DFT results

r²SCAN+rVV10 predicts that triclinic C18H42N4O4 [P-1] has a bulk modulus K of 18 GPa.
DFT-r2SCAN gives monoclinic MgAg8Au2 [C2/m] an unscreened plasma frequency of 7.37 eV, a r.m.s. Fermi speed of 11.7 ×10⁵ m/s, a ρ_0 × λ of 11.1 ×10⁻¹⁶ Ω m², a smallest intraband plasma frequency of 7.26 eV, a maximum plasma energy ħω_p of 7.51 eV and a product of bulk resistivity and mean free path (ρ_0λ) along the optimal axis of 10.8 ×10⁻¹⁶ Ω m².
DFT-r2SCAN gives monoclinic Sc2Ti2N3 [C2/m] a reflectance at a wavelength of 450 nm of 43 %, a reflectance at a wavelength of 550 nm of 48 %, a reflectance at a wavelength of 633 nm of 44 % and a reflectance at a wavelength of 650 nm of 43 %.
DFT-r2SCAN gives cubic PtZnGe [F-43m] a real part ε_1 of the complex permittivity for 633 nm light of -13 and an ε″(633 nm) of 5.5.
DFT-r2SCAN gives tetragonal Ti3Rh2Pd [P4/mmm] a μ_0M_s of 0.22 T and a P(E_F) of 25 %.
DFT-r2SCAN gives trigonal SrMgRu2O8 [P-3m1] a bulk/shear modulus ratio of 3.30, a longitudinal elastic wave velocity (v_l) of 4.66 km s⁻¹, a transverse sound velocity of 2.16 km s⁻¹, an average sound velocity of 2.43 km s⁻¹, a θ_D of 289 K and a minimum lattice thermal conductivity of 0.79 W m⁻¹ K⁻¹.
DFT-r2SCAN gives MnNi9Zn2 [P4/mmm] a Mn 3d contribution to N(E_F) in states per eV per Mn atom of 0.39, a Ni 3d contribution to N(E_F) in states per eV per Ni atom of 0.68 and a Zn 3d contribution to N(E_F) in states per eV per Zn atom of 0.025.
r²SCAN+rVV10 gives orthorhombic Tl2SrThCl8 [Pmmm] a hole effective mass along b of 0.74 m_0, an a-axis hole mass m_h,a of 1.5 m_0 and a c-axis hole effective mass of 3.4 m_0.